DFT results

HSE gives AlAgTe2 (space group P3m1) a length of lattice vector a of 4.059 Å, a c-axis lattice parameter of 7.541 Å, a mass density of 6.021 g/cc, an average distance from each atom to its closest neighbor of 2.760 Å and an Ag–neighbour distance averaged over the 4 closest atoms of 2.871 Å.